First-principles data

| Formula | Space group | System | Theory | Remark | E$_f$ [eV] |
|---|---|---|---|---|---|
| cubic CuRh$_2$O$_4$ | - | neutral $\mathrm{V_{Cu}}$ defect, 28-atom cell, chemical potentials of the pure elements | r²SCAN+D3(BJ) | - | 1.53 |
| Mg$_3$Pd$_4$Al$_2$ | P$\bar{3}$m1 | neutral $\mathrm{Mg_{Al}}$ defect, 36-atom cell, chemical potentials of the pure elements | r²SCAN+SOC | doubtful: it includes the strain energy of another functional's geometry | 0.42 |
| Hf$_3$Zr$_3$C$_4$N$_2$ | P$\bar{3}$m1 | neutral $\mathrm{C_{N}}$ defect, 36-atom cell, chemical potentials of the pure elements | r²SCAN+D3(BJ)-ATM | - | 1.91 |
| RuCo$_2$PtAl$_4$ | Cmmm | neutral $\mathrm{Al_{Ru}}$ defect, 32-atom cell, chemical potentials of the pure elements | HSE | doubtful: it includes the strain energy of another functional's geometry | 0.43 |